According to r²SCAN, monoclinic RuRbCs2O4 (C2) has a Curie–Weiss temperature of -6.7 K.
At the r²SCAN level, monoclinic CaAgSe2O6 (C2/c) shows a Curie–Weiss temperature of -54 K.